* V_C near the SiO2/4H-SiC(1-100) interface, 1.2 Å into the 4H-SiC from interface 2, at a site bonded to 4 Si: TASK (remark: one site in one model; not converged with the cell's size; the same calculation in HSE06 missed its lab check) effective U for charge state +1 -0.52 eV
* a Ga vacancy near the interface of SiO2 on GaN(1-100), 0.6 Å into the GaN from interface 2, at a site bonded to 3 N + 1 O: HSE06 (remark: one site in one model; includes a wider rearrangement of the stack; the carrier is trapped on other atoms nearby; not converged with the cell's size; this method missed its lab check) effective U for charge state +2 -0.46 eV, effective U for charge state +1 1.86 eV, effective U for charge state 0 0.87 eV